Computed values

Formula & Symmetry & System & Method & Remark & Result \\
\hline
clean Ru(0001) & - & reaction benzotriazole → C6H4N3* + H* (by N-H scission), slab cell with a surface area of 1.01 nm² & r²SCAN+rVV10 & this method missed its lab check on barriers & E$_{TS}$ − E$_{IS}$, with the adsorbed state as initial state (IS) 0.69 eV; TS energy relative to separated reactants -2.46 eV \\
cubic InP & F$\bar{4}$3m & N at the P position, electrically neutral & DFT-HSE06 & - & direction-independent on-site spring constant k of nitrogen 11.0 eV/Å² \\
4H-SiC & - & Ti interstitial, 4H polytype, charge +3, spin 1/2, about Cs symmetry, nucleus: Si with 4 C at 1.84 to 1.97 Å and 1 Ti at 2.54 Å, 2.54 Å from the atom with the most spin & r²SCAN on HSE06 geometries & a mean over unlike nuclei or directions; the isotropic part lacks core polarization & ²⁹Si isotropic hyperfine coupling constant 8.41 MHz; anisotropic part b of the silicon-29 hyperfine interaction (where A∥ = a + 2b) 0.78 MHz \\
reaction MoF6(g) + 2 (CH3)3CNH2(g) → Mo(s) + 2 CH3C(CH2)CH3(g) + N2(g) + 6 HF(g) & - & - & ωB97M(2) with measured sublimation enthalpies & the same calculation in ωB97M-V missed its lab check & heat of reaction at 298 K (ΔH) 2.12 eV \\
ZB AlN containing 16.7% zinc and 16.7% hafnium (cation basis) & - & unstressed, disorder represented by a single Al$_{32}$Zn$_8$Hf$_8$N$_{48}$ quasirandom cell & DFT (LDA) & the same calculation in HSE06 missed its lab check & calculated energy gap (counting any defect levels) 1.9 eV \\
(101)-oriented α-cristobalite SiO$_2$ with 4.9 single surface silanol groups per square nanometer & - & etch step (*O)3SiF + CF2(g) → (*O)2SiF-CF2-*O (CF2 inserting into the Si-O back bond), 1.63 nm² slab model & r²SCAN+rVV10 & - & highest occupied level of the slab relative to the vacuum level before reaction -8.21 eV; energy of the lowest unoccupied state of the initial slab, referenced to vacuum -1.53 eV; change in surface-normal dipole per cell at the TS vs. the pre-reaction surface (outward positive) 0.01 e Å \\
Si & Fd-3m & ordered alloy with Ge on 1 of 8 Si sites, neutral Si7Ge cell of symmetry P-43m, in shear on (111) along [11-2], other stresses relaxed & DFT-r2SCAN & - & shortest Si–Ge bond length at peak stress among bonds present in the unstrained crystal 2.38 Å; longest Si-Ge distance at maximum stress among pairs that are neighbours in the undeformed lattice 2.48 Å; min. Si-Si distance at max. stress (neighbors defined at zero strain) 2.33 Å; length of the longest original Si–Si bond at the stress maximum 2.43 Å \\
a-InGaZnO$_4$ & - & O atom (bonded to 1 In, 1 Ga and 1 Zn; 3.07 Å from the defect) at an O vacancy holding one H (charge +1; as H on metal; the missing O was bonded to 2 In and 1 Zn; nearest metals In at 2.0 Å, In at 2.2 Å, Zn at 2.6 Å, Ga at 3.4 Å and Ga at 3.6 Å) & HSE06 on r²SCAN geometries & such values missed their lab check; a learned potential made the glass; includes a lasting rearrangement of the glass & ¹⁷O quadrupole coupling constant (C_Q) 5.24 MHz \\
MgF$_2$ surface with (110) orientation & - & reaction Mg* + 2 F* + 2 HNMe2(g) → Mg vacancy + Mg(NMe2)2(g) + 2 HF(g) at a top Mg atom (originally bonded to 5 F), A = 1.58 nm² per surface cell & RPBE//r²SCAN+rVV10 & r2SCAN+rVV10 missed its lab check on which materials etch & overall reaction energy per atom removed 7.26 eV \\
gaseous RuF(OH) & - & name: fluoro(hydroxo)ruthenium & ωB97X-D3(BJ) & - & Ru–F interatomic distance 1.891 Å; Ru–O interatomic distance 1.891 Å; F–Ru–O interatomic angle 180 deg \\
silicon–manganese neutral-atom pair in isolation & - & zero of energy at infinitely separated atoms, lowest electronic state obtained & scalar-relativistic PBE0 & not checked against measurements & V(r = 0.45 Å) 976.5 eV; V(r = 0.5 Å) 723.7 eV; V(r = 0.6 Å) 424.9 eV; V(r = 0.7 Å) 265.0 eV; V(r = 0.8 Å) 163.4 eV; V(r = 0.9 Å) 98.79 eV \\
bare TiN(100) & - & RuO4 adsorbed on a full inhibitor layer of butanal (bound by butanal → C4H7O* + ½ H2; 5.6 per nm²), 1.78 nm² cell & transition-state theory on r²SCAN+rVV10 & not checked against measurements; each molecule is taken to wait as the bound ion; the adsorbed precursor is ionized, so this holds only at about one per cell; with estimated vibrations & Arrhenius activation energy of molecular desorption at 250 °C 0.95 eV; base-10 logarithm of the Arrhenius A factor for non-dissociative desorption in s⁻¹ at 250 °C 15.4; log10 of the rate coefficient for molecular desorption in s⁻¹ at 150 °C 4.1; log10 of the rate coefficient for molecular desorption in s⁻¹ at 250 °C 6.3; log10 of the rate coefficient for molecular desorption in s⁻¹ at 350 °C 7.7 \\